DFT results

Within r²SCAN+U shifted to the HSE06 gap, LiCr2TiO6 (P1, #1) is found to have a 589 nm index of refraction with vibration direction approximately normal to (100) of 2.56, a 589 nm refractive index for polarization 37° off the c-axis of 3.38 and a n(589 nm) at 39° from the b axis of 4.94.

U2Cu2As3O (P4/nmm, #129) was studied in r2SCAN, where its Fermi-level density of states equals 0.48 per eV per atom.

Recoil-free γ-ray resonance absorption by europium-151 in EuCl2F (C2/c, #15) was studied in r2SCAN, where its isomer shift at Eu nuclei (EuF3 standard) equals -0.4 mm/s.

MgPd2Al2 (P4/mbm, #127) was studied in r2SCAN, where its Mg-site Vzz equals 0.50 ×10²¹ V/m², its asymmetry parameter η of the Mg EFG tensor equals 0.00, its magnitude of CQ(Mg) equals 2.38 MHz, its highest pure quadrupole resonance frequency of magnesium equals 0.715 MHz, its Pd-site Vzz equals -8.31 ×10²¹ V/m² and its asymmetry parameter η of the Pd EFG tensor equals 0.05.

Within r2SCAN, K2Rh3S4 (Fmmm, #69) is found to have a dNN(Rh–S) of 2.32 angstrom and a dNN(K–S) of 3.45 angstrom.

MnInGaF6 (P312, #149) was studied in r²SCAN+U, where its hole effective mass in the ab plane equals 2.2 m₀ and its c-axis hole effective mass equals 1.5 m₀.

CsCoIO6 (P312) was studied in r2SCAN, where its avg. Bader vol. (Cs) equals 36.9 Å³, its avg. Bader vol. (Co) equals 6.8 Å³, its avg. Bader vol. (I) equals 8.9 Å³ and its avg. Bader vol. (O) equals 14.7 Å³.

Within r2SCAN, YIrP (P63/mmc, #194) is found to have a ρλ along the worst axis of 26.5 ×10⁻¹⁶ Ω m².